{"formula": "monoclinic Sn2I3Br3", "sg": "Pm", "xc": "PBE+D3(BJ)", "energy of formation [eV per atom]": -0.78}
{"formula": "monoclinic TiZr2WSi4", "sg": "Pm", "xc": "r2SCAN", "calculated band gap [eV]": 0.00}